DFT results

compound  symmetry  system  theory  remark  result  experiment
Ga4TeSeS2  Cm  +1% biaxial strain in the (100) plane  rVV10  -  min. optical phonon freq. at Γ (imag. as negative) 55.52 cm⁻¹  -
Sc2FeRuIn2  Amm2  +1.2% uniaxial strain along [100]  SOGGA  -  cell volume per atom 17.2 Å3/atom  -
AlBN2  Pm  +1.2% biaxial strain in the (100) plane  rev-vdW-DF2  -  strain energy per atom 2.274 meV per atom; mean in-plane stress σ_∥ (positive = tensile) 3.260 GPa  -
Ta2V3  Fmmm  -  MACE-MPA-0 (machine-learned potential)  without LO-TO splitting  highest-frequency Γ mode without LO–TO splitting 265 cm⁻¹  -
InGaSSe  Cm  -  PBEsol on HSE06 bands + spin-orbit coupling  -  isotropic average of the electron mobility at T = 300 K 187.5 cm²/(V s); average in-plane electron mobility at 300 K (strain plane) 212.5 cm²/(V s); out-of-plane component of the electron mobility μ_n under in-plane strain (300 K) 137.6 cm²/(V s); p-type carrier mobility at 300 K (orientational average) 57.42 cm²/(V s); 300 K average hole mobility in the plane of the applied strain 73.46 cm²/(V s); mobility of holes along the normal to the strained plane at T = 300 K 25.35 cm²/(V s)  -
K2SrTa2O7  I4/mmm  -  DFT (PBEsol)  -  min. optical phonon freq. at Γ (imag. as negative) 65.82 cm⁻¹; one-third of the trace of the high-frequency dielectric tensor 4.176; orientationally averaged refractive index in the long-wavelength limit 2.043; birefringence Δn (n_e − n_o) -0.137  -
Zr3N2  R-3m  -  DFT (PBEsol)  -  min. optical phonon freq. at Γ (imag. as negative) 94.14 cm⁻¹  -
barium zincate (BaZnO2)  P3121  -3.6% uniaxial strain along [0001]  HSE06 hybrid DFT  -  calculated direct gap E_g,dir 4.106 eV  -
InGaSb2  P-4m2  2 + 2 superlattice  PET-OMAD-S+D3(BJ) (machine-learned potential)  -  cell volume per atom 30.3 Å3/atom  -
Ca3BAsO3  P63/mmc  -  BLYP  -  cell volume per atom 17.8 Å3/atom  -
beta-beryllium oxide  -  -  PET-OMAD-S (machine-learned potential)  without LO-TO splitting  highest-frequency Γ mode without LO–TO splitting 962 cm⁻¹  BeO (bromellite, P63mc): highest zone-centre phonon = 1097 cm⁻¹ (Raman)
ZrSnO4  P212121  -  N12  -  calculated VBM–CBM gap 2.71 eV  -